Computed values

Compound & Case & Method & Shortest F–Pb bond length, q = +1 [angstrom] & Displacement of F from the lattice site in charge state +1 [angstrom] \\
\hline
rock-salt PbS & F_S & DD-RSH-CAM & 2.54 & 0.75 \\